Crystal, Symmetry, Method, Heat of formation [eV/atom]
Ti2ZnIn, "P4/mmm, tetragonal", DFT-r2SCAN, -0.28